Computed values

| formula | symmetry | case | method | volume per atom [Å³/atom] |
|---|---|---|---|---|
| Pt2Al | Pnma, #62 | +2.4% biaxial strain in the (010) plane | r2SCAN meta-GGA | 15 |